[DFT-HSE06] ordered Sc0.6Al0.2In0.2N (Cm) (remark: doubtful: it includes the strain energy of another functional's geometry): energy of mixing from Sc3In2N5 and Sc3Al2N5 in the C2/m structure = 21.45 meV/atom